{"formula": "orthorhombic Zn9P2Se6", "sg": "No. 44", "xc": "r2SCAN+rVV10", "E_f [eV atom⁻¹]": -0.61}
{"formula": "triclinic Ca15Sn16TeO48", "sg": "No. 1", "xc": "B3LYP", "E_f [eV atom⁻¹]": -2.27}
{"formula": "monoclinic Hg4CdTe5", "sg": "No. 4", "xc": "r2SCAN+rVV10", "net spin moment [Bohr magnetons per atom]": 0.00}
{"formula": "cubic Ca3NF3", "sg": "No. 221", "xc": "r2SCAN+rVV10", "E_f [eV atom⁻¹]": -3.12}